| Formula | Case | Theory | Remark | Result |
|---|---|---|---|---|
| (001)-oriented silicon (2×1 surface, bare apart from the active site) | band of the Si-H stretch of SiH bonded to Ge and two Si (one mode per cell) at the reacting site after the step SiH2* → SiH* + H* (bridging neighbouring atoms of two dimers in one row (Si and Ge)), in-plane cell area of 2.4 nm² | GGA-PBEsol | the product may have lower forms | average bond length for the stretching mode 1.526 Å |
| β-Si3N4(0001) with 6.0 NH2 and 6.0 NH per nm² | band of the N-H stretch of weakly hydrogen-bonded NH2 bonded to Si (one mode per cell) at the reacting site after the step N-HfCl3* + NH3 → N-HfCl2(NH2)* + HCl (earlier: HfCl4 binds at N-H and loses Cl as HCl), 1.5 nm² cell | r2SCAN+rVV10 | the product may have lower forms | average bond length for the stretching mode 1.021 Å; Cartesian harmonic force constant k coupling the two atoms along their bond 38.4 eV/Å²; dHB(H···N) 2.25 Å |
| (101) facet of SiO2 (α-cristobalite) terminated by NH2 at an areal density of 4.9 nm⁻² | band of the antisymmetric N-H stretch of weakly hydrogen-bonded NH2 bonded to Si (7 modes per cell) at the reacting site before the step N-H* + HfCl4 → N-HfCl3* + HCl, in-plane cell area of 1.6 nm² | rev-vdW-DF2 | one of several forms of this termination | average bond length for the stretching mode 1.020 Å |
| H-terminated Ge(100)-(2×1) (one H per dimer atom) | band of the Ge-Cl stretch of Cl bonded to Ge (one mode per cell) at the reacting site after the step Ge-H* + HfCl4 → Ge-Cl* + HfHCl3, in-plane cell area of 1.3 nm² | GGA-PBEsol | the product may have lower forms | average bond length for the stretching mode 2.195 Å |
| m-HfO2(-111) surface without adsorbates | band of the Hf-Cl stretch of Cl bonded to Hf (one mode per cell) at the reacting site after the step HfCl4 → HfCl3* + Cl*, in-plane cell area of 1.3 nm² | r2SCAN+rVV10 | the product may have lower forms | average bond length for the stretching mode 2.311 Å; Cartesian harmonic force constant k coupling the two atoms along their bond 16.0 eV/Å² |
| AlN(0001) covered by 3/4 ML NH2 + 1/4 ML NH3 at Al atop sites | band of the less bonded N-H stretch of hydrogen-bonded NH2 bonded to Al (3 modes per cell), in-plane cell area of 1.0 nm² | rev-vdW-DF2 | the slab has an unscreened polarization field | average bond length for the stretching mode 1.023 Å |
| H-covered 4H-SiC(0001) | band of the Si-H stretch of SiH bonded to three C (one mode per cell) at the reacting site before the step SiH3(g) + H* → SiH4(g) (at a surface Si atom), in-plane cell area of 1.0 nm² | r2SCAN+rVV10 | - | average bond length for the stretching mode 1.491 Å; Cartesian harmonic force constant k coupling the two atoms along their bond 15.7 eV/Å² |
| clean Si0.75Ge0.25(001)-2×1 | band of the Si-Si stretch of SiH bonded to two Cl and Si (mixed with the motion of the slab's own bonds; symmetric Si-Cl stretch of Cl bonded to Si; one mode per cell) at the reacting site after the step SiH2Cl2(g) → SiHCl2* + H* (at the two atoms of one dimer (bare Si and bare Si)), in-plane cell area of 2.4 nm² | r2SCAN+rVV10 | the product may have lower forms | average bond length for the stretching mode 2.319 Å; Cartesian harmonic force constant k coupling the two atoms along their bond 9.9 eV/Å²; participation of the named motion in the band 30 % |
| hydroxylated α-Al2O3(0001), with 15.3 bridging OH per nm² | band of the O-H stretch of hydrogen-bonded OH bonded to two Al and Mo (the higher in wavenumber of 2 such; one mode per cell) at the reacting site after the step O-H* + MoOCl4 → O-MoOCl3* + HCl, 1.4 nm² cell | GGA-PBEsol | the product may have lower forms | average bond length for the stretching mode 0.990 Å |
| dimerized 2×1 (100) surface of Si0.5Ge0.5 with one hydrogen atom chemisorbed on each dimer atom | band of the Si-H stretch of SiH bonded to three Ge (one mode per cell) at the reacting site before the step Si-H* + HfCl4 → Si-HfCl3* + HCl, in-plane cell area of 1.2 nm² | r2SCAN+rVV10 | one random arrangement of the alloy | average bond length for the stretching mode 1.492 Å; Cartesian harmonic force constant k coupling the two atoms along their bond 16.3 eV/Å² |